With HSE06 (partly with r2SCAN force constants) + Boltzmann transport (3- and 4-phonon and isotope scattering), we obtain for diamond (C) (RTA, 300 K) a phonon frequency (below which 10% of the heat is carried) of 3.1 THz, a phonon frequency (below which 50% of the heat is carried) of 13 THz and a phonon frequency (below which 90% of the heat is carried) of 24 THz. Calculations on an indium dopant on a beryllium site in wurtzite BeO (q = -1, defect density 1×10²⁰ cm⁻³, RTA at 300 K, without phonon-carrier scattering) with PBEsol (partly with r2SCAN force constants) + T-matrix and Boltzmann transport (remark: the same calculation in r2SCAN missed its lab check on dopants that give free carriers; the defect's scattering is probably a little low; from a small supercell, whose images affect the defect strongly) yield a phonon frequency (below which 50% of the heat is carried) of 9.2 THz and a phonon mean free path (below which 50% of the heat is carried) of 29 nm.